Crystal  Symmetry  Case  Theory  Magnetic moment [μ_B/atom]
Li₈VO₆  R-3  pressurized to 9 GPa  WC  0.07